Computed values

Calculations on the reaction O-H* + MoO2Cl2 → O-MoO2Cl* + HCl (first ligand exchange) on Si0.5Ge0.5(100), with OH on each dimer's Si and H on its Ge, on alternate sides of the row (periodic surface cell, 1.22 nm²) with rev-vdW-DF2//r²SCAN+rVV10 (remark: r2SCAN+rVV10 missed its lab check on barriers; one random arrangement of the alloy) yield a forward reaction barrier from the adsorbed state of 0.59 eV, a transition state energy with respect to the isolated reactants of -0.16 eV, an energy barrier of the reverse surface reaction, from adsorbed products of 0.67 eV and a max(E_j − E_i) over all states i and later states j of the reaction path, including the desorbed state of 0.59 eV. With RPBE//r²SCAN+rVV10, we obtain for the reaction AlCl3(g) → AlCl2* + Cl* (dissociative adsorption) at two neighbouring atoms of a step's edge (bare C and bare C) on otherwise hydrogen-covered (0001) face of 4H-SiC with bilayer steps (periodic surface cell, 2.62 nm²) (remark: r2SCAN+rVV10 missed its lab check on barriers; a higher saddle may lie on the way; a spin crossing wasn't calculated; the saddle covers only a later part of the step) an activation barrier relative to the start of the reaction pathway of 0.23 eV, a transition state energy with respect to the isolated reactants of -0.44 eV and a reverse barrier height E_b,rev of 0.05 eV.